r2SCAN gives TaGa₂ (Cmcm) a G-modulus of 97.5 GPa, a tensile modulus of 241 GPa, a ν of 0.24, a density ρ of 11.1 g cm⁻³, a modulus of hydrostatic compression of 151 GPa and a universal anisotropy index (5G_V/GR + KV/KR − 6) of 0.63.

r2SCAN gives V₃Fe₂Ru₂ (R3̄m) a cell volume per atom of 12.9 Å³ per atom.

r2SCAN gives LaCuGe₃ (P2/m) a perceptual lightness L* of 79, a redness (a*) of 1, a CIELAB b* (+ yellow, − blue) of 1 and a chroma in the CIE L*a*b* colour space of 1.

r2SCAN gives BaRhGa (P213) a shortest Rh–Ga bond length of 2.45 Å and a shortest Ba–Rh bond length of 3.02 Å.

r2SCAN+rVV10 gives K₂Pd₂UTe₄ (C2/m) a magnetization of 0.011 T and a spin polarization ratio at the Fermi level of 1 %.

r2SCAN+rVV10 gives RbHg₂F₈ (C2/m) an occupation n_4p per Rb atom of 6.0, an occupied Rb 4p band centre relative to EF of -7.68 eV, an occupation n_5d per Hg atom of 9.3, an occupied Hg 5d band centre relative to EF of -6.46 eV, an occupation n_2p per F atom of 5.6 and an occupied F 2p band centre relative to EF of -2.92 eV.

r2SCAN+rVV10 predicts that K₃LaU₂S₆ (C2/m) has a μ_La of 0.06 μ_B and a μ_U of 2.56 μ_B.

r2SCAN gives Ir₂GaB₂ (I4/mmm) (remark: elastically unstable) a density ρ of 13.8 g cm⁻³.